DFT results

Compound  Symmetry  Theory  Remark  Computed band gap [eV]  observed
monoclinic thallium holmium erbium telluride Tl3HoEr2Te6  C2/m, no. 12  HSE06 hybrid DFT  4f levels left out  1.0  -
orthorhombic barium strontium zinc sulfide BaSrZnS3  Pnma, no. 62  HSE06 hybrid DFT  -  3.1  -
LaRh3Sb  Imma  r2SCAN meta-GGA  -  0.0  -
Rb4La3NpSe8  R-3m  r²SCAN+rVV10  -  1.2  -
orthorhombic BiOF  Pnma, no. 62  HSE06 hybrid DFT  -  4.6  BiOF (P4/nmm): band gap = 3.6 eV (direct)
CaAc2H8  Immm  HSE06 hybrid DFT  -  2.4  -
orthorhombic Rb2CuBr3Cl  Immm, no. 71  r²SCAN+U+rVV10  -  0.0  -
Cs2Pm2PuS6  C2/m  HSE06 hybrid DFT  4f levels left out  2.2  -
orthorhombic sodium lanthanum uranium sulfide NaLaUS4  Imma, no. 74  HSE06 hybrid DFT  -  2.4  -
monoclinic Y6SiSe3S2  C2/m, no. 12  HSE06 hybrid DFT  -  0.0  -
AlTi3N2 MAX phase  -  HSE06 hybrid DFT  -  0.0  -
Zn2(O2)F4  C2/m  HSE06 hybrid DFT  -  4.6  -
triclinic C22H15Cl2O6P  P1, no. 1  HSE06 hybrid DFT  -  4.6  -
orthorhombic cesium potassium lithium bromide CsK2LiBr4  Cmcm, no. 63  HSE06 hybrid DFT  -  5.6  -
monoclinic K2SiS3  C2/m, no. 12  r²SCAN+rVV10  -  3.1  -
Cs2MnZrS4  Fddd  HSE06 hybrid DFT  -  2.8  -
AgPd3F9  C2/c  HSE06 hybrid DFT  -  0.5  -
Rb2InGaF6  R-3  HSE06 hybrid DFT  -  4.6  -
monoclinic SrLaO2(O2)  Cm, no. 8  HSE06 hybrid DFT  -  1.8  -
tetragonal lead actinium oxide PbAcO  P4/nmm, no. 129  HSE06 hybrid DFT  -  0.0  -
orthorhombic potassium sodium gallium phosphide K2NaGaP2  Ibam, no. 72  HSE06 hybrid DFT  -  2.3  -
hexagonal Ba3Sr3As4P2  P-62m, no. 189  HSE06 hybrid DFT  -  0.7  -
CaAsO3  P1  r2SCAN meta-GGA  -  3.3  -
tetragonal NaCa2C3H  P4/mbm, no. 127  HSE06 hybrid DFT  -  2.1  -